KAuBiBr (C2/m, monoclinic) was studied in optB86b-vdW, where its ΔHf equals -0.66 eV per atom. Within DFT-r2SCAN, SiB2O5 (P212121, orthorhombic) is found to have a ΔHf of -2.64 eV per atom. Within DFT-r2SCAN, hexagonal pentavanadium trisilicide is found to have a ΔHf of -0.58 eV per atom. Experiment gives V5Si3 (I4/mcm) a formation enthalpy of -403.2 kJ/mol (298 K). Within DFT-r2SCAN, Li2C9Br (P-3m1, trigonal) is found to have a ΔHf of -0.30 eV per atom.